Simulation summary

monoclinic AuGd<sub>15</sub>Ca<sub>8</sub>O<sub>32</sub> in No. 12 was studied in HSE06 hybrid DFT (remark: the magnetic order is undecided), where its magnetic moment per atom equals 0.12 Bohr magnetons per atom.